Calculated properties

Si diffusion along the Σ11 (113)[1-10] symmetric tilt grain boundary in fcc Rh; r2SCAN (remark: this method missed its lab check); relative energy of substitutional Si, referenced to the most stable Si state there 0.00 eV; energy of the Si–vacancy pair on the Rh lattice sites above the Si ground-state configuration there 1.39 eV; relative energy of the Si interstitial or interstitialcy, referenced to the most stable Si state there 0.98 eV
Si diffusion along the coincidence interface of Rh(111) with Ti-terminated TiN(111), matched at 16:13 surface cells, rotated by 13.9°, TiN strained by -0.4% and -0.4%; PBEsol (remark: the same calculation in r2SCAN missed its lab check; an idealized interface); relative energy of substitutional Si, referenced to the most stable Si state there 0.00 eV; energy of the Si–vacancy pair on the Rh lattice sites above the Si ground-state configuration there 1.35 eV
Si diffusion along the Σ17 (530)[001] symmetric tilt grain boundary in bcc Mo; RPBE (remark: the same calculation in r2SCAN missed its lab check); relative energy of substitutional Si, referenced to the most stable Si state there 0.00 eV; energy of the Si–vacancy pair on the Mo lattice sites above the Si ground-state configuration there 0.95 eV; relative energy of the Si interstitial or interstitialcy, referenced to the most stable Si state there 0.18 eV
Si diffusion along the Σ13 symmetric tilt grain boundary of bcc W with boundary plane (431) and tilt axis [1̄11]; RPBE (remark: the same calculation in r2SCAN missed its lab check); relative energy of substitutional Si, referenced to the most stable Si state there 0.00 eV; energy of the Si–vacancy pair on the W lattice sites above the Si ground-state configuration there 1.58 eV; relative energy of the Si interstitial or interstitialcy, referenced to the most stable Si state there 0.64 eV
Si diffusion along the Σ7 (321)[-111] symmetric tilt grain boundary in fcc Al; RPBE (remark: the same calculation in r2SCAN missed its lab check); relative energy of substitutional Si, referenced to the most stable Si state there 0.00 eV; energy of the Si–vacancy pair on the Al lattice sites above the Si ground-state configuration there 0.31 eV; relative energy of the Si interstitial or interstitialcy, referenced to the most stable Si state there 0.17 eV